DFT results

Compound, Symmetry, Functional, Electron band mass [m0]
ordered AgTe₀.₂₅Se₀.₂₅S₁.₅, P1, MS1, 0.51